DFT results

## tetragonal CaPdN (P4/mmm)
PET-MAD-S 1.6 (machine-learned potential) results
atomic volume: 16.3 Å^3/atom

## orthorhombic ordered TlI$_{0.5}$Cl$_{0.5}$ (Amm2), -0.5% biaxial strain in the (001) plane
r²SCAN+rVV10 results
remark: without LO-TO splitting
highest Γ-point phonon frequency: 102 cm-1

## orthorhombic ordered Sc$_{2}$In$_{0.5}$Al$_{0.25}$Ga$_{0.25}$ (Imm2)
PET-MAD-S 1.6 (machine-learned potential) results
speed of sound (shear waves, polycrystal): 3.036 km/s
θ$_{D}$ from elastic constants: 358.3 K

## cubic CoPdAs (F$\bar{4}$3m), on the lattice of RuPdAs
DFT-HSE06 results
theoretical energy gap: 0.00 eV

## Cd6S5Te (Cm)
Stillinger-Weber (force field) results
remark: without LO-TO splitting
highest Γ-point phonon frequency: 374 cm-1

## tetragonal ordered CsK$_{0.5}$Rb$_{0.5}$Te (P$\bar{4}$m2)
MACE-MPA-0 (machine-learned potential) results
lowest optical phonon frequency at Γ (imaginary shown as negative): 26.62 cm-1

## tetragonal HfZrZnIn (I4/mmm), at 15 GPa
DFT-r2SCAN results
remark: without LO-TO splitting
highest Γ-point phonon frequency: 242 cm-1

## cubic Ti$_{2}$MoAl (Fm$\bar{3}$m)
DFT-PBEsol results
remark: without LO-TO splitting
highest Γ-point phonon frequency: 339 cm-1

## Zn5Se3STe (Cm), +1% biaxial strain in the (001) plane
DFT-r2SCAN results
a: 21.16 angstrom
unit cell dimension b: 4.075 angstrom
unit-cell edge length c: 5.624 angstrom
ρ: 5.146 g cm⁻³
mean NN distance: 2.432 angstrom
distance from sulfur to the closest atom in its first coordination shell: 2.354 angstrom

## As2STeSe (P2/m), on the lattice of Sb2STeSe
rVV10 results
remark: without LO-TO splitting
highest Γ-point phonon frequency: 199 cm-1

## monoclinic LuBiO$_{4}$ (C2/c)
DFT-PBEsol results
remark: without LO-TO splitting
highest Γ-point phonon frequency: 619 cm-1

## rhombohedral ordered Mg$_{0.5}$Cd$_{0.5}$O (R3m), at 8 GPa
DFT-r2SCAN results
lowest optical phonon frequency at Γ (imaginary shown as negative): 68.69 cm-1

## monoclinic ordered Lu$_{2}$Si$_{1.5}$Ge$_{0.5}$O$_{7}$ (Pm)
DFT-r2SCAN results
ΔE$_{f}$: -3.29 eV atom⁻¹

## tetragonal LaAgSi (I4$_{1}$md), -2.4% biaxial strain in the (001) plane
DFT-r2SCAN results
out-of-plane strain ε$_{⊥}$ for the (001) orientation: 1.667 %

## hexagonal Sc$_{3}$PtGa$_{2}$Al$_{3}$ (P$\bar{6}$2m)
SCAN results
atomic volume: 17.4 Å^3/atom

## orthorhombic TiMo$_{2}$B$_{4}$ (Immm)
PET-OMAD-S (machine-learned potential) results
ΔE$_{f}$: -0.80 eV atom⁻¹

## RhPt3 (Pmmm)
rMS-RPBEl results
remark: doubtful: it includes the strain energy of another functional's geometry
ΔE$_{f}$: -0.01 eV atom⁻¹

## monoclinic Ba$_{2}$CaAl$_{2}$As$_{4}$ (C2/m)
DFT-r2SCAN results
lowest optical phonon frequency at Γ (imaginary shown as negative): 53.25 cm-1
directionally averaged lattice thermal conductivity κ$_{L}$ at 300 K: 2.644 W/m-K
average κ$_{L}$ at 300 K (isotopically pure): 2.655 W/m-K

## rhombohedral Be$_{3}$CdZn$_{3}$Se$_{7}$ (R3m)
DFT-r2SCAN results
ρ: 4.988 g cm⁻³
mean NN distance: 2.334 angstrom
a: 3.890 angstrom
unit-cell edge length c: 67.72 angstrom
average distance from the Se site to the atoms in its nearest-neighbour shell: 2.379 angstrom

## orthorhombic B$_{3}$AlP$_{3}$As (Pmm2)
r²SCAN+D3(BJ)-ATM results
atomic volume: 14.0 Å^3/atom

## tetragonal YAu$_{3}$Ge (P4mm)
DFT-HSE06 results
atomic volume: 20.4 Å^3/atom

## tetragonal ordered Mg$_{0.25}$Cd$_{0.25}$Zn$_{0.5}$S (P$\bar{4}$2m)
PET-MAD-S 1.6+D3(BJ) (machine-learned potential) results
atomic volume: 21.3 Å^3/atom

## rhombohedral WS$_{2}$, at 2 GPa
HSEsol results
theoretical direct band gap: 2.375 eV
lab value: WS2 (3R, R3m) at ambient pressure: smallest direct gap 2.06 eV (77 K, A exciton transition energy, exciton binding not added)

## trigonal ordered W$_{0.5}$Mo$_{0.5}$S$_{1.75}$Se$_{0.25}$ (P3m1), +0.75% biaxial strain in the (0001) plane
HSE06+D3(BJ) results
remark: without LO-TO splitting
highest Γ-point phonon frequency: 498 cm-1